First-principles data

Ti2Pd2Au2InAl [P-4m2], neutral In-on-Pd antisite, 32-atom cell by HSE06 -> density of states within about 0.4 eV of the Fermi level 0.364 states/eV per atom
CHfN2Ti2 [P-3m1, no. 164], Zr-on-Hf substitution, 25% Zr by WC -> density of states within about 0.4 eV of the Fermi level 0.340 states/eV per atom
AlLa5Mg4(110) slab [P4/mmm, no. 123], 5.5 Å film by PBEsol -> work function 2.99 eV
PbS2Zn [P3m1, no. 156], neutral Pb vacancy (3-fold site), 32-atom cell by LDA (remark: doubtful: the moment doesn't fit the electron count, so bands are partly filled on this k-mesh) -> net spin moment of the cell 1.671 μB, largest spin moment on one atom 0.273 μB